{"formula": "Ca2Mg2SiGe5", "sg": "Pm", "xc": "OFR2", "density of states within about 0.4 eV of the Fermi energy [states/eV per atom]": 0.228}
{"formula": "CaZrBi2", "sg": "R-3m", "xc": "DFT-r2SCAN", "E_f [eV atom⁻¹]": -0.7}
{"formula": "zincite (ZnO)", "xc": "HISS", "calculated E_g [eV]": 3.4, "experimental value": "band gap = 3.3 eV (adamantine, 300 K)"}
{"formula": "BaPdSi3", "sg": "I4mm", "xc": "DFT-HSE06", "calculated E_g [eV]": 0.0}
{"formula": "CrMoPt4", "sg": "P4/mmm", "xc": "DFT-r2SCAN", "atomic volume [Å³ per atom]": 15}
{"formula": "CsKBrI", "sg": "R3m", "case": "+2% uniaxial strain along [0001], other dimensions held", "xc": "DFT-PBEsol", "remark": "without LO-TO splitting", "highest-frequency Γ mode without LO–TO splitting [cm^-1]": 108}
{"formula": "Sc2AsPS8", "sg": "P1", "xc": "r2SCAN+D3(BJ)-ATM", "atomic volume [Å³ per atom]": 23}
{"formula": "HfRuFe4", "sg": "F-43m", "xc": "MACE-MPA-0 (machine-learned potential)", "atomic volume [Å³ per atom]": 13}
{"formula": "InAl5P4As2", "sg": "P3m1", "xc": "DFT-PBEsol", "E_f [eV atom⁻¹]": -0.5}
{"formula": "scheelite-type YVO4", "case": "+2% uniaxial strain along [001], other dimensions held", "xc": "PBE0", "calculated E_g [eV]": 5.2, "experimental value": "unstrained YVO4 (I41/amd): band gap = 3.8 eV"}
{"formula": "MgCd2Se2Te", "sg": "Imm2", "xc": "DFT-HSE06", "atomic volume [Å³ per atom]": 30}
{"formula": "SrAg2Au2", "sg": "I4/mmm", "xc": "sX-LDA", "density of states within about 0.2 eV of the Fermi energy [states/eV per atom]": 0.347}